First-principles data

a free-standing (001) film of 4 cation layers cut from polar orthorhombic (Pca21) Hf0.5Zr0.5O2, polar axis c, Hf and Zr in alternate planes, in-plane lattice relaxed, with areas as cut, bare, faces named by its polarization as cut | r2SCAN+rVV10 (remark: not checked against measurements; the film left that phase as it relaxed, and what it became depends on the search) | slab energy in excess of the bulk crystal divided by the total area of both surfaces: 1.221 J/m2 | relative energy ΔE referenced to monoclinic P21/c bulk: 543.1 meV per cation | electron potential energy in vacuum outside the positive polar surface minus that outside the negative one: 0.00 eV
a free-standing (101) film of 8 cation layers cut from polar orthorhombic (Pca21) ZrO2, polar axis c, 1×2 cell, with 1 × (OH⁻ added on the positive face and H⁺ added on the negative face) per 74 Å² cell | r2SCAN+rVV10 (remark: not checked against measurements; includes the effect of the field from its faces' net charge) | surface excess energy per unit area relative to the parent crystal and gaseous H2O at 0 K, averaged over both sides: 1.732 J/m2 | ΔE vs. bulk m-phase (P21/c) and free H2O at 0 K: 535.7 meV per cation | ΔE per surface charge pair added by H2O uptake, vs. the bare slab (negative if favorable): -3.809 eV